Simulation summary

Calculations on Se substituting for S (4-fold site) in BaCo2S3 (Cmcm) (1 in 12) with DFT (r2SCAN) yield a substitution energy E_sub of 0.40 eV.

With MACE-MPA-0 (machine-learned potential), we obtain for a Be-for-Pt substitution (Be_Pt) in orthorhombic WPt2 (Immm, no. 71) (1 out of 18) a substitution energy E_sub of 0.85 eV.

Calculations on Zn substituting for Hg in Ag2HgSiS4 (Pmn21) (1 in 4) with DFT (LDA) (remark: doubtful: it includes the strain energy of another functional's geometry) yield a substitution energy E_sub of -1.16 eV.

Calculations on a Sn-for-Ta substitution (Sn_Ta) in rhombohedral double perovskite Ba2BiTaO6 (1 out of 4) with SCAN+rVV10 (remark: doubtful: it includes the strain energy of another functional's geometry) yield a substitution energy E_sub of 5.99 eV.

With MACE-MPA-0 (machine-learned potential), we obtain for a Cl-for-Se substitution (Cl_Se) (site 1 of 2) in triclinic La6SnP2Se3 (P-1, no. 2) (1 out of 9) a substitution energy E_sub of 0.39 eV.

Calculations on an Ir-for-Co substitution (Ir_Co) in hexagonal MnCoGe (1 out of 12) with PET-OMat-S (machine-learned potential) yield a substitution energy E_sub of 0.12 eV.

Calculations on a Fe-for-Ni substitution (Fe_Ni) (site 1 of 2) in T′-La-438 (1 out of 6) with vdW-DF-C09 (remark: doubtful: it includes the strain energy of another functional's geometry) yield a substitution energy E_sub of -0.05 eV.

Calculations on a Sn-for-As substitution (Sn_As) (9-fold site) in hexagonal SrRh6As4 (P-6m2, no. 187) (1 out of 12) with SevenNet-0 (machine-learned potential) yield a substitution energy E_sub of 0.06 eV.